First-principles data

## a-SiO2 with an OH site density of 4.1 sites/nm², reaction O-H* + AlMe3 → O-AlMe2* + CH4 (AlMe3 = trimethylaluminium) at a full inhibitor layer of (dimethylamino)trimethylsilane (bound by SiMe3(NMe2) + H* → SiC3H9* + C2H7N; 2.8 per nm²), 1.45 nm² surface unit cell, gas-phase pressure of 10 Pa
transition-state theory on r²SCAN+rVV10 results
remark: not checked against measurements; one patch of a glass that a learned potential made; the slab has a lower form; with estimated vibrations
Arrhenius activation energy of the reaction from the adsorbed state (250 °C): 0.93 eV
log10 of the prefactor of the reaction from the adsorbed state in s⁻¹ (250 °C): 8.3
log10 of the rate constant of the reaction from the adsorbed state in s⁻¹ (250 °C): -0.6
log10 of the reverse rate constant in s⁻¹ (250 °C): -10.9
log10 of the reaction probability per collision (250 °C): -12.2

## bare W(110) surface, reaction HfCl4 → HfCl3* + Cl* at a full inhibitor layer of trimethylamine (bound by NMe3 → C3H8N* + ½ H2; 3.4 per nm²), 1.48 nm² surface unit cell, gas-phase pressure of 10 Pa
transition-state theory on rev-vdW-DF2//r²SCAN+rVV10 results
remark: not checked against measurements; from a constrained structure, not a true saddle; the inhibitors move aside, over an unknown barrier; the top may be a constrained point on the way into the layer; with estimated vibrations
Arrhenius activation energy of the reaction from the adsorbed state (250 °C): 0.36 eV
log10 of the rate constant of the reaction from the adsorbed state in s⁻¹ (250 °C): 8.7
log10 of the reverse rate constant in s⁻¹ (250 °C): 6.3
log10 of the forward rate per site in s⁻¹, ignoring the reverse reaction (250 °C): -0.8

## a-Si3N4 slab terminated by NH2 (4.3 nm⁻²) and NH (4.3 nm⁻²), reaction [C5H7O2]* + Ru(C6H6)(chd) → [C5H7O2]Ru(C6H6)* + chd (Ru(C6H6)(chd) = (benzene)(1,3-cyclohexadiene)ruthenium) at a full inhibitor layer of acetylacetone (enol) (bound by Hacac + NH2* → C5H7O2* + NH3; 3.4 per nm²), 1.16 nm² surface unit cell, gas-phase pressure of 10 Pa
transition-state theory on optB88-vdW//r²SCAN+rVV10 results
remark: not checked against measurements; from a constrained structure, not a true saddle; its edge-sharing tetrahedra may be unusually reactive; one patch of a glass that a learned potential made; the products lie above the transition state; the slab has a lower form; with estimated vibrations
Arrhenius activation energy of the reaction from the adsorbed state (250 °C): 2.53 eV
log10 of the rate constant of the reaction from the adsorbed state in s⁻¹ (250 °C): -11.1
log10 of the reaction probability per collision (250 °C): -26.4

## bare Ru(0001) surface, reaction Ru(EtCp)(dmpd) → C14H19Ru* + H* (by C-H scission; Ru(EtCp)(dmpd) = (2,4-dimethylpentadienyl)(ethylcyclopentadienyl)ruthenium) at a full inhibitor layer of pyridine (bound by pyridine → pyridine*; 2.5 per nm²), 1.57 nm² surface unit cell, gas-phase pressure of 10 Pa
transition-state theory on optB88-vdW//r²SCAN+rVV10 results
remark: not checked against measurements; with estimated vibrations
Arrhenius activation energy of the reaction from the adsorbed state (250 °C): 2.02 eV
log10 of the rate constant of the reaction from the adsorbed state in s⁻¹ (250 °C): -5.4
log10 of the reverse rate constant in s⁻¹ (250 °C): 8.1
log10 of the reaction probability per collision (250 °C): -15.9

## a-HfO2 with an OH site density of 6.7 sites/nm², reaction O-H* + Hf(MeCp)2Me(OMe) → O-Hf(MeCp)2Me* + MeOH (Hf(MeCp)2Me(OMe) = methoxo(methyl)bis(methylcyclopentadienyl)hafnium) at a full inhibitor layer of butanethiol (bound by BuSH + OH* → C4H9S* + H2O; 3.3 per nm²), less one molecule per cell,, 1.19 nm² surface unit cell, gas-phase pressure of 10 Pa
transition-state theory on r²SCAN+rVV10 results
remark: not checked against measurements; one patch of a glass that a learned potential made; with estimated vibrations
Arrhenius activation energy of the reaction from the adsorbed state (250 °C): 0.35 eV
log10 of the prefactor of the reaction from the adsorbed state in s⁻¹ (250 °C): 10.4
log10 of the rate constant of the reaction from the adsorbed state in s⁻¹ (250 °C): 7.0
log10 of the reverse rate constant in s⁻¹ (250 °C): 10.4
Arrhenius activation energy of desorption of the gaseous product (250 °C): 0.60 eV
log10 of the prefactor of desorption of the gaseous product in s⁻¹ (250 °C): 15.7

## amorphous Al2O3 with 7.2 OH per nm², reaction Mo(CO)6 → Mo(CO)5* + CO at a full inhibitor layer of bis(dimethylamino)dimethylsilane (bound by SiMe2(NMe2)2 + H* → SiC4H12N* + C2H7N; 1.8 per nm²), 1.11 nm² cell, gas at 10 Pa
transition-state theory on rev-vdW-DF2//r²SCAN+rVV10 results
remark: not checked against measurements; one patch of a glass that a learned potential made; the slab has a lower form; with estimated vibrations
Arrhenius activation energy of the reaction from the adsorbed state (250 °C): 1.60 eV
log10 of the rate constant of the reaction from the adsorbed state in s⁻¹ (250 °C): -3.8
log10 of the reverse rate constant in s⁻¹ (250 °C): 7.2
log10 of the reaction probability per collision (250 °C): -17.1

## TiN(111) with θ(O) = 1 at the next N sites and θ(H) = 1/3 on top of the O, reaction O-H* + HfCp2Me2 → O-Hf(C5H5)2Me* + CH4 (HfCp2Me2 = bis(cyclopentadienyl)dimethylhafnium), 0.93 nm² surface unit cell, gas-phase pressure of 10 Pa
transition-state theory on r²SCAN+rVV10 results
remark: this method missed its lab check on sticking probabilities; a higher saddle may lie on the way
Arrhenius activation energy of the reaction from the adsorbed state (250 °C): 0.69 eV
log10 of the prefactor of the reaction from the adsorbed state in s⁻¹ (250 °C): 12.9
log10 of the rate constant of the reaction from the adsorbed state in s⁻¹ (250 °C): 6.3
log10 of the reaction probability per collision (250 °C): -3.2

## bare Cu(111) surface, reaction Ru(dmbd)(CO)3 → Ru(dmbd)(CO)2* + CO* (Ru(dmbd)(CO)3 = tricarbonyl(2,3-dimethylbutadiene)ruthenium) at a full inhibitor layer of pyridine (bound by pyridine → C5H4N* + ½ H2; 4.7 per nm²), less one molecule per cell,, 1.48 nm² surface unit cell, gas-phase pressure of 10 Pa
transition-state theory on r²SCAN+rVV10 results
remark: not checked against measurements; an unconfirmed saddle; with estimated vibrations
Arrhenius activation energy of the reaction from the adsorbed state (250 °C): 2.05 eV
log10 of the prefactor of the reaction from the adsorbed state in s⁻¹ (250 °C): 11.1
log10 of the rate constant of the reaction from the adsorbed state in s⁻¹ (250 °C): -8.7
log10 of the reverse rate constant in s⁻¹ (250 °C): -1.4
log10 of the forward rate per site in s⁻¹, ignoring the reverse reaction (250 °C): -15.2